According to r²SCAN, La$_{3}$Y$_{5}$ScGa$_{6}$ (space group F222) has a theoretical band gap of 0.00 eV.
At the GAM level, Ti$_{3}$VS$_{3}$Se$_{5}$ (space group P3m1) shows a theoretical band gap of 0.00 eV.